Computed values

According to r²SCAN, Rh$_{2}$SiGe (space group Pmc2$_{1}$) (superlattice with 3/3 periodicity) has a density of states within about 0.4 eV of the Fermi level of 0.348 states/eV per atom.

According to PBE+D3(BJ), an ultrathin sheet of InGaSTe (two monolayers in the same orientation, sulfur above gallium) has a binding energy of the two layers of 0.301 J/m².